Simulation summary

According to r²SCAN, Cu3Au on amorphous HfO2 (remark: a learned potential made the glass; this method failed a lab check: effective work function on HfO₂) has a gate electrode EWF of 4.22 eV.
According to r²SCAN+rVV10 with HSE06 band edges, I4/mmm TaNi2(001) on Pm-3m KZnF3(100), fit 2 (remark: this method failed a lab check: a barrier's change between two metals on one substrate) has an n-type SBH of 2.66 eV and a p-type SBH of 3.72 eV.
At the r²SCAN+rVV10 level, RuAl(100) covered by Al(100), fit 2 shows an interfacial work of separation of 6.06 J m⁻², a minimum interfacial distance of 2.43 Å and a ΔΦ (Al relative to RuAl) of -0.184 eV.
According to r²SCAN+rVV10, MoSTe on Bi2Te2S (remark: unreliable, as it has next to no gap) has an interlayer binding energy of 16.0 meV/Å^2, an interlayer spacing of 3.83 Å and an interface dipole (ID) of -0.268 eV.
According to r²SCAN with HSE06 band edges, Yb3Si5 on SiGe(001) has an n-type SBH of 0.309 eV and a p-type SBH of 0.725 eV.
According to r²SCAN+rVV10 with HSE06 band edges, a Ba3MgNb2O9(10-12)/KNbO3(010) junction, fit 2 has a VBM of Ba3MgNb2O9 relative to KNbO3 of -0.00906 eV and a CBM of Ba3MgNb2O9 relative to KNbO3 of 0.959 eV.
According to HSE06 with r²SCAN's spin-orbit shift, a bilayer with ZrSe2 on top of HfNBr has a computed bandgap of HfNBr of 2.97 eV and a computed bandgap of ZrSe2 of 1.08 eV.
At the r²SCAN+rVV10 level, 6H SiC(0001)B covered by RbDyO2(0001) shows an interfacial work of separation of 0.574 J m⁻², a minimum interfacial distance of 3.11 Å and a dipole-induced potential shift at the interface of -2.98 eV.